We ran HSE06+D3 on monoclinic HgIF (P2₁/m, monoclinic) and found that its calculated E_g is 1.76 eV.